According to r2SCAN meta-GGA, Al2CuRu (Cmme, No. 67) has a mean atomic volume of 13.2 A^3/atom.
At the DFT-LDA level, Al5P4Sb (I-4) (-1.5% biaxial strain in the (001) plane) shows a calculated band gap of 1.17 eV.